Calculated properties

compound, symmetry, functional, result
CuK5O2Se, No. 123, r2SCAN+rVV10, magnitude of the O quadrupole coupling constant 3.48 MHz; highest pure quadrupole resonance frequency of oxygen 1.05 MHz; EFG V_zz (Se) -0.015 ×10²¹ V/m²; η_Q(Se) 0.00
SrNiP2, Cmcm, r²SCAN, magnitude of the Ni quadrupole coupling constant 8.18 MHz; highest pure quadrupole resonance frequency of nickel 4.11 MHz
NbReSi, No. 189, r²SCAN, magnitude of the Re quadrupole coupling constant 793 MHz; highest pure quadrupole resonance frequency of rhenium 238 MHz
CuKS, No. 62, r2SCAN+rVV10, magnitude of the Cu quadrupole coupling constant 49.9 MHz; highest pure quadrupole resonance frequency of copper 25.0 MHz; EFG V_zz (S) -5.10 ×10²¹ V/m²; η_Q(S) 0.45; magnitude of the S quadrupole coupling constant 8.55 MHz; highest pure quadrupole resonance frequency of sulfur 4.42 MHz
Au4In2Bi, C2/c, r²SCAN, magnitude of the Bi quadrupole coupling constant 185 MHz; highest pure quadrupole resonance frequency of bismuth 28.9 MHz
Al2Co2Mn2NiPt, No. 115, r²SCAN, magnitude of the Ni quadrupole coupling constant 0.912 MHz; highest pure quadrupole resonance frequency of nickel 0.456 MHz; EFG V_zz (Al) 0.52 ×10²¹ V/m²; η_Q(Al) 0.61; magnitude of the Al quadrupole coupling constant 1.84 MHz; highest pure quadrupole resonance frequency of aluminum 0.519 MHz
Cr3Mn2NaS8, No. 160, r²SCAN, magnitude of the Cr quadrupole coupling constant 5.36 MHz; highest pure quadrupole resonance frequency of chromium 2.75 MHz
CaGa4Sr2, No. 71, r²SCAN, magnitude of the Ca quadrupole coupling constant 0.343 MHz; highest pure quadrupole resonance frequency of calcium 0.069 MHz
CaO6PV, No. 14, r²SCAN, magnitude of the V quadrupole coupling constant 8.90 MHz; highest pure quadrupole resonance frequency of vanadium 1.83 MHz; EFG V_zz (P) 2.38 ×10²¹ V/m²; η_Q(P) 0.99
InS2Ta, No. 194, r2SCAN+rVV10, magnitude of the Ta quadrupole coupling constant 647 MHz; highest pure quadrupole resonance frequency of tantalum 139 MHz; EFG V_zz (S) -0.49 ×10²¹ V/m²; η_Q(S) 0.00; magnitude of the S quadrupole coupling constant 0.825 MHz; highest pure quadrupole resonance frequency of sulfur 0.413 MHz
LaOPZn, No. 129, r²SCAN, magnitude of the O quadrupole coupling constant 0.471 MHz; highest pure quadrupole resonance frequency of oxygen 0.141 MHz
Cu2NiSc3Zn3, No. 189, r²SCAN, magnitude of the Ni quadrupole coupling constant 1.73 MHz; highest pure quadrupole resonance frequency of nickel 0.866 MHz; EFG V_zz (Cu) 2.33 ×10²¹ V/m²; η_Q(Cu) 0.00; magnitude of the Cu quadrupole coupling constant 12.4 MHz; highest pure quadrupole resonance frequency of copper 6.20 MHz
O6RhSr2Zn, No. 225, r²SCAN, magnitude of the Zn quadrupole coupling constant 0.289 MHz; highest pure quadrupole resonance frequency of zinc 0.087 MHz; EFG V_zz (Rh) -0.025 ×10²¹ V/m²; η_Q(Rh) 0.00; EFG V_zz (O) 9.48 ×10²¹ V/m²; η_Q(O) 0.00
HfV(PO4)3, R3c, r²SCAN, magnitude of the V quadrupole coupling constant 0.197 MHz; highest pure quadrupole resonance frequency of vanadium 0.042 MHz; EFG V_zz (P) 2.36 ×10²¹ V/m²; η_Q(P) 0.85
HfVN, P4/nmm, r²SCAN, magnitude of the V quadrupole coupling constant 0.447 MHz; highest pure quadrupole resonance frequency of vanadium 0.096 MHz; EFG V_zz (N) -0.02 ×10²¹ V/m²
KLiCd3O4, Cm, r²SCAN, magnitude of the Li quadrupole coupling constant 0.111 MHz; highest pure quadrupole resonance frequency of lithium 0.060 MHz
BaF8LiNp, No. 1, r2SCAN+U, magnitude of the Ba quadrupole coupling constant 41.4 MHz; highest pure quadrupole resonance frequency of barium 20.8 MHz
GaMgMn2O6, No. 1, r2SCAN+U, magnitude of the Ga quadrupole coupling constant 17.8 MHz; highest pure quadrupole resonance frequency of gallium 9.08 MHz
Br7Cs2KMg2, No. 139, r2SCAN+rVV10, magnitude of the K quadrupole coupling constant 0.151 MHz; highest pure quadrupole resonance frequency of potassium 0.075 MHz; EFG V_zz (Mg) -0.40 ×10²¹ V/m²; η_Q(Mg) 0.00; magnitude of the Mg quadrupole coupling constant 1.92 MHz; highest pure quadrupole resonance frequency of magnesium 0.577 MHz
LaMoP2Ru, No. 119, r²SCAN, magnitude of the Mo quadrupole coupling constant 5.18 MHz; highest pure quadrupole resonance frequency of molybdenum 1.55 MHz; EFG V_zz (Ru) 8.77 ×10²¹ V/m²; η_Q(Ru) 0.00; magnitude of the Ru quadrupole coupling constant 97.5 MHz; highest pure quadrupole resonance frequency of ruthenium 29.3 MHz
Ba3Ga(BO3)3, R-3, r²SCAN, magnitude of the B quadrupole coupling constant 2.67 MHz; highest pure quadrupole resonance frequency of boron 1.34 MHz
GeMg2Se4, No. 121, r2SCAN+rVV10, magnitude of the Ge quadrupole coupling constant 8.10 MHz; highest pure quadrupole resonance frequency of germanium 1.35 MHz; EFG V_zz (Se) 32.4 ×10²¹ V/m²; η_Q(Se) 0.26
CuKSe3Te, No. 11, r2SCAN+rVV10, magnitude of the Cu quadrupole coupling constant 12.1 MHz; highest pure quadrupole resonance frequency of copper 6.13 MHz; EFG V_zz (Te) -9.22 ×10²¹ V/m²; η_Q(Te) 0.72
BGa2Hf6, No. 189, r²SCAN, magnitude of the B quadrupole coupling constant 1.12 MHz; highest pure quadrupole resonance frequency of boron 0.559 MHz